r2SCAN+rVV10 with PBEsol's Born charges and ε∞ run on rocksalt MgO with 1 substitutional Ti_Mg and 1 V_Mg per 16 f.u., lowest-energy ordering found, stress-free, I4/mmm symmetry, pseudocubic a ≤ b ≤ c, single-domain clamped crystal at 0 K (remark: this method missed its lab check; r2SCAN+rVV10 misses the rise in permittivity seen in real (Be,Mg)O films) finished: average static dielectric constant = 12.1, ε_a(0) = 12.9, zero-frequency dielectric constant for E ∥ b = 12.9, static dielectric constant along c = 10.5
DFT-LDA run on tetragonal (P42/nmc) Hf0.5Zr0.5O2 with Ga on 6.25% of the cation sites and P on 6.25% of the cation sites, stress-free, one quasi-random Hf14Zr14Ga2P2O64 cell (remark: the same calculation in r2SCAN+rVV10 missed its lab check; the tetragonal cell is distorted, and is tetragonal only on average) finished: mean static dielectric constant at fixed strain = 31.8, lowest principal static dielectric constant at constant strain = 20.0, intermediate principal low-frequency dielectric constant at constant strain, ionic plus electronic = 31.7, largest principal static ε_r at constant strain = 43.8
r2SCAN+rVV10 with PBEsol's Born charges and ε∞ run on (K,Ta)-substituted perovskite BaTiO3 with 2 K_Ba and 2 Ta_Ti in a 8-f.u. cell, one quasi-random cell, stress-free, space group Cm, pseudocubic axes a ≤ b ≤ c, single domain at 0 K and fixed strain (remark: this method missed its lab check; the cell is polar, so this may be a frozen ferroelectric's response) finished: average static dielectric constant = 59.9, ε_a(0) = 70.8, zero-frequency dielectric constant for E ∥ b = 70.8, static dielectric constant along c = 38.3
DFT-LDA run on Sn-alloyed SrHfO3 perovskite with 4 Sn on the Hf sublattice per 8 formula units, one quasi-random atomic arrangement, lattice vectors frozen at their stress-free values, symmetry P-1, pseudo-cubic axes a, b, c from shortest to longest, one domain at 0 K (remark: the same calculation in r2SCAN+rVV10 missed its lab check) finished: average static dielectric constant = 20.5, ε_a(0) = 21.2, zero-frequency dielectric constant for E ∥ b = 20.3, static dielectric constant along c = 19.9
DFT-LDA run on (111) CaTiO3/CaZrO3 perovskite SL, P21/c symmetry, 3/1 cation layers per period, zero-stress geometry, a ≤ b ≤ c in pseudocubic notation, single-domain state at constant strain and 0 K (remark: the same calculation in r2SCAN+rVV10 missed its lab check; r2SCAN+rVV10 overestimates undoped CaTiO3's permittivity) finished: average static dielectric constant = 96.0, static ε_r normal to the layers = 87.6, ε_a(0) = 95.0, zero-frequency dielectric constant for E ∥ b = 96.5, static dielectric constant along c = 96.5
DFT (r2SCAN) run on lanthanum and vanadium co-doped tetragonal-phase HfO2 (P42/nmc), at 9.38% and 9.38% of cation sites, respectively, stress-free, Hf26La3V3O64 SQS supercell, one configuration (remark: the same calculation in r2SCAN+rVV10 missed its lab check; the tetragonal cell is distorted, and is tetragonal only on average) finished: mean static dielectric constant at fixed strain = 33.5, lowest principal static dielectric constant at constant strain = 24.1, intermediate principal low-frequency dielectric constant at constant strain, ionic plus electronic = 36.7, largest principal static ε_r at constant strain = 39.6
DFT (r2SCAN) run on polar Pca2₁ HfO2 with cation-site fractions of 6.25% Si and 6.25% Ti, stress-free, Hf28Si2Ti2O64 SQS supercell, one configuration (remark: the polar phase is strongly distorted) finished: mean static dielectric constant at fixed strain = 28.3, ε_aa(0) at fixed strain, a being the long axis = 19.0, strain-clamped static dielectric constant ε_bb = 29.2, low-frequency dielectric constant along [001], the polar axis, at constant strain = 36.6
hybrid DFT (HSE06) run on polar orthorhombic (Pca21) ZrO2 with Ca on 6.25% of the cation sites and Nb on 12.5% of the cation sites, stress-free, one quasi-random Zr26Nb4Ca2O64 cell finished: mean static dielectric constant at fixed strain = 28.4, ε_aa(0) at fixed strain, a being the long axis = 22.5, strain-clamped static dielectric constant ε_bb = 32.7, low-frequency dielectric constant along [001], the polar axis, at constant strain = 30.2
DFT (PBEsol) run on perovskite CaTiO3 with 1 Mg for Ti and 1 W for Ti in 8 formula units, lowest arrangement found, stress-free, space group P1, pseudocubic axes a ≤ b ≤ c, single domain at 0 K and fixed strain (remark: the same calculation in r2SCAN+rVV10 missed its lab check; a very soft mode makes the permittivity uncertain along one axis; functionals disagree over twofold along one direction; the cell is polar, so this may be a frozen ferroelectric's response; r2SCAN+rVV10 overestimates undoped CaTiO3's permittivity) finished: average static dielectric constant = 216, ε_a(0) = 109, zero-frequency dielectric constant for E ∥ b = 368, static dielectric constant along c = 171
r2SCAN+rVV10 run on Ba-doped polar orthorhombic HfO2 (Pca2₁) with Ba on 6.25% of cation sites and charge-compensating vacancies on 3.12% of O sites, (111) thin film under +2% biaxial strain, one quasirandom Hf30Ba2O62 supercell (remark: not checked against measurements) finished: mean static dielectric constant at fixed strain = 27.4, out-of-plane static dielectric constant at fixed strain = 26.9, mean optical dielectric constant = 4.66, ε_aa(0) at fixed strain, a being the long axis = 21.7, strain-clamped static dielectric constant ε_bb = 25.9, low-frequency dielectric constant along [001], the polar axis, at constant strain = 34.5
DFT-LDA run on rocksalt MgO with 1 substitutional Hf_Mg and 1 V_Mg per 16 f.u., lowest-energy ordering found, stress-free, I4/mmm symmetry, pseudocubic a ≤ b ≤ c, single-domain clamped crystal at 0 K (remark: the same calculation in r2SCAN+rVV10 missed its lab check; r2SCAN+rVV10 misses the rise in permittivity seen in real (Be,Mg)O films) finished: average static dielectric constant = 11.0, ε_a(0) = 10.9, zero-frequency dielectric constant for E ∥ b = 10.9, static dielectric constant along c = 11.3
r2SCAN+rVV10 run on polar orthorhombic (Pca21) Hf0.5Zr0.5O2 with Ca on 3.12% of the cation sites and Ta on 6.25% of the cation sites, stress-free, one quasi-random Zr15Hf14Ta2CaO64 cell finished: mean static dielectric constant at fixed strain = 23.4, ε_aa(0) at fixed strain, a being the long axis = 20.5, strain-clamped static dielectric constant ε_bb = 25.5, low-frequency dielectric constant along [001], the polar axis, at constant strain = 24.1